DFT results

fluorinated m-HfO2(-111) with 18.3 F/nm², reaction Hf(NMe2)* + 3 F* → Hf vacancy + HfF3(NMe2)(g) at a top Hf atom (originally bonded to 6 F; already out on the surface, 6.3 Å from its lattice site), rebuilt surface structure, A_cell = 1.31 nm² / ωB97M-V//r2SCAN+rVV10 (remark: not checked against measurements; includes a rearrangement of the surface; the surface has many rebuilt forms, and lower ones may exist; the surface is metastable, as it has a lower form) / desorption energy of the etch product: 2.96 eV
FE-phase ZrO2 (Pca21) with [Al] = 12.5% of cation sites, compensating [V_O] = 3.12% of O sites and the dopants filling consecutive cation c-planes one by one, stress-free Zr28Al4O62 cell, monodomain, 1 = long axis, 3 = polarization direction with fluorite as the nonpolar reference / r2SCAN+rVV10 (remark: the polar phase is strongly distorted) / clamped-ion piezoelectric constant e33: 0.50 C/m² / internal-strain part of the piezoelectric constant e33: -1.58 C/m² / clamped-ion elastic constant C33: 432 GPa
gallium phosphide, La on the Ga site (La_Ga), charge-neutral / HSE06 (partly with r2SCAN force constants) + T-matrix (remark: not checked against measurements; from a small supercell, whose images affect the defect strongly) / lowest resonant phonon-scattering frequency (sharp or broad, from the scattering phase shifts): 1.2 THz
(O2)_i in amorphous In–Ga–Zn–O (In:Ga:Zn = 1:4:1) / HISS (remark: a learned potential made the glass; not checked against measurements; it may sooner change its charge at most sites; a lower hop is often missed; one hop doesn't show how mobile it is) / standard deviation over sites beside voids of the lowest single-hop barrier (charge 0, O2 moves to another place): 0.93 eV
triclinic Ge4Se3S (P-1), Rh on the Ge site (Rh_Ge), ordered alloy, Wyckoff position 2i with 1 S and 2 Se neighbors at an average distance of 2.53 Å / r2SCAN+rVV10 (remark: the spin is unsure) / unpaired electrons (charge +1): 0.0 / unpaired electrons (charge -2): 1 / unpaired electrons (charge -3): 0.0 / local moment on the Rh atom (charge -2, in its PAW sphere): 0.33 μB
the gas-phase abstraction Mo((CH3)3CN)2Cl2 + CH3 → Mo((CH3)3CN)2Cl + CH3Cl / transition-state theory with Eckart tunneling on PBE0-D3(BJ)//ωB97X-D3(BJ) (remark: not checked against measurements) / log10 of the rate constant in cm³ molecule⁻¹ s⁻¹ (100 °C, high-pressure limit): -23.1 / log10 of the rate constant in cm³ molecule⁻¹ s⁻¹ (200 °C, high-pressure limit): -20.9 / log10 of the rate constant in cm³ molecule⁻¹ s⁻¹ (300 °C, high-pressure limit): -19.5 / log10 of the rate constant in cm³ molecule⁻¹ s⁻¹ (400 °C, high-pressure limit): -18.5
diamond(111) with one C–H bond at each surface C atom, gain peak (mostly the antisymmetric C-H stretch of CH3 bonded to N; the higher in wavenumber of 2 such) in the infrared difference spectrum (after less before, reacting groups only, field normal to the surface, 20 cm-1 line width) of the step C-H* + Hf(NMe2)4 → C-Hf(NMe2)3* + HNMe2, cell area 0.9 nm² / r2SCAN+rVV10 (remark: the product may have lower forms) / harmonic wavenumber: 3057 cm-1
lone Cr adatom on Cl/Si(111) with every first-layer Si atom bearing one Cl / HSE06+D3(BJ)//r2SCAN+rVV10 (remark: the same calculation in r2SCAN+rVV10 missed its lab check on metal adatoms; the adatom is metastable, as it's lower once it enters or rearranges the surface; the program warned about an electronic state) / adsorption energy from the free atom (negative if bound): -1.741 eV
Zr(CH3C(CH2)CH3)F3* ⟶ ZrF3* + CH3C(CH2)CH3* over the Al termination of D023-type ZrAl3(110) / r2SCAN+rVV10//rev-vdW-DF2 (remark: this method puts whole depositions too far uphill) / reaction energy (each species adsorbed separately): 0.73 eV
Ru(0001), with a quarter layer of O in hcp hollows (2×2), band of the symmetric C-H stretch of CH3 bonded to Ru (one mode per cell) at the reacting site after the step InMe3 → InMe2* + Me*, 1.0 nm² cell / PBEsol (remark: another conformer than in r2SCAN+rVV10; the product may have lower forms) / mean length of the stretching bonds: 1.111 Å
bixbyite-phase Y2O3(111) after hydroxylation, with 3.1 OH/nm² in bridging positions, surface O atom (bonded to H and 3 Y; 0.3 Å below the adsorbate-free surface's top heavy atom) beside reacted SiMe3Cl (split into C3H9Si (on O) and Cl (on Y)), adsorption density 0.52 nm⁻² / HSE06 ΔSCF on r2SCAN+rVV10 geometries (remark: its lab check passed, but had no case like this; other products may be lower) / core-level O 1s binding energy (from the vacuum level of the adsorbate-free surface, calibrated to one measured line): 535.96 eV / core-level O 1s binding-energy shift (relative to the substrate's own line): 3.15 eV
H_i defect in amorphous In-Ga-Zn oxide, cation ratio In:Ga:Zn = 2:2:1, N = 168 atoms, sample 6, E_F − E_CBM = 0, with respect to ½H2 / DD-PBE0 (remark: a learned potential made the glass; not checked against measurements) / formation energy at the most stable site (charge -1, counting only the hydride at -1): -0.02 eV
MoO2Cl2 adsorbed on the bare (111) surface of Ge in a (2×2) adatom plus rest-atom reconstruction, 0.60 intact molecules per nm² / ωB97M-V//r2SCAN+rVV10 (remark: the same calculation in r2SCAN+rVV10 missed its lab check; partly dissociated, with a bond stretched by over 18%; a bond of the surface opens) / adsorption energy (negative if bound): -2.35 eV
β-Si3N4(0001) with 6.0 NH2 and 6.0 NH per nm², band of the antisymmetric C-H stretch of CH3 bonded to N (the lower in wavenumber of 2 such; 2 modes per cell) at the reacting site before the step N-Hf(NH2)(NEtMe)2* + NH3 → N-Hf(NH2)2(NEtMe)* + HNEtMe (earlier: Hf(NEtMe)4 binds at N-H and loses NEtMe as HNEtMe, then NH3 replaces the grafted group's NEtMe with NH2, releasing HNEtMe), 1.5 nm² cell / PBEsol (remark: such values missed their lab check in r2SCAN+rVV10) / harmonic wavenumber (intensity-weighted mean): 2873 cm-1
the reaction H2O* → OH* + H* on Mo(110) precovered with 4.5 N(CH3)2 per nm², 1.12 nm² cell / r2SCAN+rVV10//rev-vdW-DF2 (remark: not checked against measurements) / reaction energy (each species adsorbed separately): -1.72 eV
hydroxylated monoclinic HfO2(-111), with 2.3 terminal OH and 2.3 bridging OH per nm², band of the O-H stretch of hydrogen-bonded OH bonded to two Hf (3 modes per cell) at the reacting site before the step O-H* + TaCl5 → O-TaCl4* + HCl, 1.3 nm² cell / PBEsol / mean length of the stretching bonds: 1.030 Å